First-principles data

Hf$_2$MoCo$_6$Al$_3$ (P4/mmm), (001) biaxial strain, ε = +3.6%
functional: MACE-MPA-0 (machine-learned potential)
energy relative to the unstrained cell: 10.85 meV/atom
mean in-plane stress, positive in tension: 2.729 GPa

CsHgTlCl$_6$ (P312), uniaxial [11-20] strain of +3%, laterally clamped
functional: r²SCAN
energy relative to the unstrained cell: 1.967 meV/atom
uniaxial stress, positive in tension: 0.737 GPa

Tl$_2$VSCl$_5$ (I4mm), (001) biaxial strain, ε = +1%
functional: PET-OMat-S (machine-learned potential)
energy relative to the unstrained cell: 0.279 meV/atom
mean in-plane stress, positive in tension: 0.162 GPa

HfNi$_2$Si$_2$ (I4/mmm), ε_[100] = +1.5%, uniaxial
functional: PET-OMat-S (machine-learned potential)
energy relative to the unstrained cell: 1.237 meV/atom
uniaxial stress, positive in tension: 1.925 GPa

C12H16Cl2AuN4O2 (P-1, triclinic), (001) in-plane biaxial strain of +1.6%, no out-of-plane cell relaxation
functional: rVV10
energy relative to the unstrained cell: 0.507 meV/atom
mean in-plane stress, positive in tension: 0.447 GPa

Ti6O (P-31c), +3.6% biaxial strain in the (10-10) plane
functional: SevenNet-0 (machine-learned potential)
energy relative to the unstrained cell: 18.61 meV/atom
mean in-plane stress, positive in tension: 5.498 GPa

Cd$_2$Hg$_4$Se$_3$S$_3$ (P1), (010) biaxial strain, ε = -1%
functional: Stillinger-Weber (force field)
energy relative to the unstrained cell: 1.691 meV/atom
mean in-plane stress, positive in tension: -1.035 GPa

MgHg$_3$Se$_3$Te (P3m1), (11-20) biaxial strain, ε = +1.5%
functional: PET-MAD-S 1.6+D3(BJ) (machine-learned potential)
energy relative to the unstrained cell: 2.849 meV/atom
mean in-plane stress, positive in tension: 0.979 GPa

In$_8$NAs$_7$ (R3), sheared by +4.5% between the [1-100] and [0001] axes
functional: optPBE-vdW
energy relative to the unstrained cell: 3.692 meV/atom
shear stress: 1.015 GPa

rock-salt CdS (Fm-3m), +3.6% biaxial strain in the (111) plane, other dimensions held
functional: PET-MAD-S 1.6 (machine-learned potential)
energy relative to the unstrained cell: 27.80 meV/atom
mean in-plane stress, positive in tension: 5.647 GPa

La$_2$NiCuSi$_4$ (Amm2), +2.4% biaxial strain in (001), no Poisson relaxation
functional: MACE-MPA-0 (machine-learned potential)
energy relative to the unstrained cell: 12.45 meV/atom
mean in-plane stress, positive in tension: 4.292 GPa

Ta$_2$Co (I4/mcm), ε_[001] = -1.6%, uniaxial
functional: r²SCAN
energy relative to the unstrained cell: 3.863 meV/atom
uniaxial stress, positive in tension: -5.092 GPa